{"formula": "MgFeCr₄O₈", "sg": "Imm2", "xc": "TM", "electronic density of states near the Fermi level (within about 0.4 eV) [states/eV per atom]": 0.202, "spin polarisation of the electronic states near the Fermi level [%]": -99.92, "maximum site-projected spin moment [Bohr magnetons]": 3.422}
{"formula": "CsO₄Br(001) surface", "sg": "I4₁/amd", "case": "18.5-Å-thick slab", "xc": "HSE12s", "calculated minimum direct energy gap [eV]": 6.288}